| Crystal | Symmetry | System | Theory | Energy relative to the ordered Cmc21 structure [meV atom⁻¹] |
|---|---|---|---|---|
| AlTaO4 | P1 | Cm order with 62% unlike pairs | DFT-PBEsol | -70.63 |